compound; symmetry; system; functional; remark; result; measured
hexagonal Ag1 O2 Sc1; P63/mmc; -; evGW0@r²SCAN; -; calculated smallest direct gap 4.436 eV; -
trigonal Al5 In1 P4 Sb2; P3m1; -; SCAN; -; density of states within about 0.4 eV of the Fermi level 0.089 states/eV per atom; -
tetragonal Al3 Rh2 Ti1; P4/mmm; +0.75% equibiaxial strain in (001); PET-OMat-S (machine-learned potential); -; lowest optical phonon at the zone centre (negative if imaginary) 106.7 cm⁻¹; -
hexagonal Cu3 Ir3 V2; P-6m2; -; PET-MAD-S 1.6 (machine-learned potential); -; volume 13.1 Å³ per atom; -
tetragonal Al1 Ga1 Ge2 Nb8; P422; -; HSE12s; -; calculated band gap 0.00 eV; -
tetragonal Ba1 In2 Te4; P4/nbm; -; r²SCAN+D3(BJ)-ATM; -; volume 37.8 Å³ per atom; -
α-beryllium oxide; -; -; WC; -; energy of formation -2.80 eV per atom; formation enthalpy = -610.9 kJ/mol, or -3.166 eV/atom (298 K)
trigonal Ga5 In3 S3 Se5; P3m1; -; HSE06+D3(BJ); -; "calculated smallest direct gap 1.629 eV; hole mass (harmonic mean over directions) 0.347 m_e"; -
Ti2Ag4Ni2B; I4/mmm; on the lattice of Ti2Rh4Ni2B; r²SCAN+rVV10; -; calculated band gap 0.00 eV; -
orthorhombic Mo2 Nb1; Cmcm; at a pressure of 6 GPa; SevenNet-l3i5 (machine-learned potential); -; lowest optical phonon at the zone centre (negative if imaginary) 121.5 cm⁻¹; -
monoclinic Pt1 S2 Se1 Sn1; C2/m; -; r²SCAN+rVV10; without LO-TO splitting; top optical phonon 379 cm⁻¹; -
orthorhombic Hf1 Ni6 Ti1; Cmmm; -; HSE06; -; volume 12.1 Å³ per atom; -